| compound | symmetry | case | method | remark | E_f [eV] |
|---|---|---|---|---|---|
| ordered PbS0.625Se0.375 | #2 | neutral lead antisite on the selenium site (PbSe) (site 2 of 2), pure-element reservoirs, 32-atom supercell | hybrid DFT (HSE06) | doubtful: it includes the strain energy of another functional's geometry | 3.46 |
| Co2Ga3 | P-3m1 | neutral Ga interstitial, 30-atom cell, Ga-rich | SevenNet-0 (machine-learned potential) | - | 0.60 |
| Hf4RhCu | #123 | neutral copper vacancy (VCu), pure-element reservoirs, 24-atom supercell | MACE-MPA-0 (machine-learned potential) | - | 1.42 |
| Ba3CaMg | Cmcm | neutral Ca-on-Ba antisite (4-fold site), 30-atom cell, from the pure elements | DFT (r2SCAN) | - | 0.01 |
| Cd6ZnS4Se3 | R3m | neutral Cd vacancy (site 4 of 6), 42-atom cell, from the pure elements | DFT (r2SCAN) | - | 4.43 |
| PtPdAg14 | #38 | neutral platinum antisite on the silver site (PtAg) (site 5 of 7), pure-element reservoirs, 32-atom supercell | r2SCAN+SOC | doubtful: it includes the strain energy of another functional's geometry | 0.01 |
| Pd5In6 | #12 | neutral indium vacancy (VIn) (13-fold site), Pd-rich limit, 33-atom supercell | PET-MAD-S 1.6 (machine-learned potential) | - | 0.34 |
| Zr3PdNiCuAl3 | #174 | neutral nickel antisite on the zirconium site (NiZr), pure-element reservoirs, 27-atom supercell | DFT (PBEsol) | - | 1.94 |